Computed values

Sc2Zr3N4 (P-3m1) was studied in r2SCAN meta-GGA, where its atomic volume equals 13 Å³/atom.
monoclinic AgFeBr₂I₂ (C2) was studied in r2SCAN+rVV10, where its maximum spin magnetic moment on a single atom equals 3.784 μB.
Within HSE06 hybrid DFT, monoclinic NaGaBi (C2/m) (sheared by +3.6% between the [100] and [010] axes) is found to have a calculated VBM–CBM gap of 0.0 eV.
Within SevenNet-0 (machine-learned potential), orthorhombic Sc₆S₂OSe₆ (Imm2) is found to have a ΔE_f of -1.7 eV/atom.
NbCrPt6 (P-6m2) was studied in DFT-LDA, where its magnetic moment equals 0.4 Bohr magnetons per atom.
Within EAM (force field), orthorhombic CoPt₅ (Cmmm) is found to have a frequency of the lowest Γ-point optical mode (negative values denote imaginary frequencies) of 91.70 cm^-1.
orthorhombic PtCu₅ (Cmmm) (P = 5 GPa) was studied in r2SCAN meta-GGA, where its compression modulus equals 206 GPa.
Within optB86b-vdW, tetragonal Fe₃Pt₄Si (I4/mmm) (with the lattice vectors of Fe₃Co₄Si) is found to have a magnetic moment of 0.9 Bohr magnetons per atom.
Within GGA-PBEsol, cubic Ca₃IrO₆ (Fm3̄m) is found to have a spin polarisation of the electronic states near the Fermi level of 4.12 % and a maximum spin magnetic moment on a single atom of 0.674 μB.
trigonal Pt₂Co₇Ni (P3m1) (P = 20 GPa) was studied in GGA-PBEsol, where its unit-cell edge length a equals 2.516 Å, its unit cell dimension c equals 19.76 Å, its density equals 13.21 g/cm3, its average nearest-neighbour interatomic distance equals 2.386 Å and its ⟨d_NN⟩ (Pt site, 12-fold coordination) equals 2.553 Å.
Within HSE06 hybrid DFT, Ba2LaCoO6 (Fm-3m) is found to have a maximum spin magnetic moment on a single atom of 1.730 μB.
Within PET-MAD-S 1.6 (machine-learned potential), tetragonal Ba₂Zn₂AsSbF₂ (P4mm) is found to have an atomic volume of 23 Å³/atom.
CsScTe2 (Ama2) (on the lattice of CsAlTe2) was studied in r2SCANh, where its calculated VBM–CBM gap equals 2.1 eV.
Within MEAM (force field), orthorhombic Mn₂Fe₅Ni (Imm2) is found to have an atomic volume of 12 Å³/atom.
Within SevenNet-l3i5 (machine-learned potential), tetragonal Cs₂InH₅ (P4/mmm) is found to have a frequency of the lowest Γ-point optical mode (negative values denote imaginary frequencies) of -427.7 cm^-1.
C10H8Br2F2Sb2Pt (P-1) was studied in rVV10, where its calculated VBM–CBM gap equals 0.2 eV.
Within GGA-PBEsol, tetragonal La₂Ir₃CuGa₄ (P4̄m2) is found to have an atomic volume of 18 Å³/atom.
monoclinic Ca₂Hg₃Cu₂ (C2/m) was studied in r2SCAN meta-GGA, where its mean first-shell distance ⟨R⟩ for the Hg site equals 3.054 Å.
RuIr2Si2 (P-3m1) was studied in GGA-PBEsol, where its DOS near E_F (about ±0.2 eV) equals 0.546 states/eV per atom, its Hill shear modulus equals 108.7 GPa, its Young's modulus (Voigt–Reuss–Hill average) equals 285.6 GPa, its single-crystal elastic constant C11 equals 418.7 GPa, its single-crystal elastic constant C12 equals 184.0 GPa and its single-crystal elastic constant C13 equals 197.6 GPa.
tetragonal MnRu₂PtNi₄ (P4/mmm) (with the lattice vectors of MnCo₂PtNi₄) was studied in GGA-PBEsol, where its single-crystal elastic constant C13 equals 256.7 GPa, its single-crystal elastic constant C33 equals 425.6 GPa, its single-crystal elastic constant C44 equals 188.2 GPa, its maximum spin magnetic moment on a single atom equals 2.108 μB, its Poisson's ratio (Hill) equals 0.311 and its longitudinal acoustic velocity (polycrystalline average) equals 6.407 km/s.
Within GGA-PBEsol, orthorhombic Co₂AgRu₄ (Imm2) is found to have a ΔE_f of 0.3 eV/atom.
Within r2SCAN meta-GGA, thortveitite-type Mn₂V₂O₇ ((001)-plane biaxial strain: -2.4%) is found to have a frequency of the lowest Γ-point optical mode (negative values denote imaginary frequencies) of 105.8 cm^-1.
Within HISS, SrPbPI (Pmm2) (on the lattice of SrPbPBr) is found to have a calculated minimum direct band gap of 1.678 eV and a median optical excitation energy of 4.551 eV.
Within GGA-PBEsol, monoclinic TaNbVO₆ (Cm) (120° spin-spiral state) is found to have a magnetic moment of 0.0 Bohr magnetons per atom.
Within r2SCAN meta-GGA, tetragonal Ga₂AlAs₃ (I4̄m2) ((001)-plane biaxial strain: -2.4%) is found to have an atomic volume of 22 Å³/atom.
Within GGA-PBEsol, orthorhombic RuRh₄Si₅ (Cmmm) is found to have a density of 8.547 g/cm3, an average nearest-neighbour interatomic distance of 2.544 Å, a unit-cell edge length a of 3.990 Å, a length of lattice vector b of 19.99 Å, a unit cell dimension c of 3.182 Å and a ⟨d_NN⟩ (Rh site, 14-fold coordination) of 2.721 Å.
Experimentally, unstrained Fe3Ga (Fm-3m) has an ordered moment of 2.18 μB (for Fe, 298 K, site D). D019 Fe₃Ga (+2% uniaxial deformation along [0001]) was studied in r2SCAN meta-GGA, where its DOS near E_F (about ±0.2 eV) equals 0.481 states/eV per atom, its spin polarisation of the electronic states near the Fermi level equals -32.67 % and its maximum spin magnetic moment on a single atom equals 2.532 μB.
Experimentally, SrSnO3 (perovskite, Pnma) has an optical gap of 4.06 eV. tetragonal SrSnO₃ (I4/mcm) was studied in AM05, where its calculated VBM–CBM gap equals 1.9 eV.
orthorhombic AlBN₂ (Pmma) was studied in rev-vdW-DF2 (remark: doubtful), where its hole conductivity effective mass (directional harmonic mean) equals 1.842 mₑ.
Within r2SCAN meta-GGA, In4Al3NAs6 (R3m) (+4.5% biaxial strain in the (0001) plane) is found to have a calculated VBM–CBM gap of 0.0 eV.
Within r2SCAN+D3(BJ), monoclinic C₂H₆Hg (P2₁/c) (P = 1 GPa) is found to have a unit-cell edge length a of 3.741 Å, a density of 4.372 g/cm3, an average nearest-neighbour interatomic distance of 1.202 Å, a shortest Hg nearest-neighbour distance of 2.101 Å, a distance from Hg to its farthest first-shell neighbor of 2.101 Å and a (V − V_0)/V_0 of -8.407 %.
Within GGA-PBEsol, tetragonal Nb₂Rh₂TlSb (I4̄2d) is found to have a hole conductivity effective mass (directional harmonic mean) of 0.250 mₑ, a Hill shear modulus of 61.83 GPa, a Young's modulus (Voigt–Reuss–Hill average) of 165.4 GPa, a single-crystal elastic constant C11 of 249.0 GPa and a single-crystal elastic constant C12 of 128.8 GPa.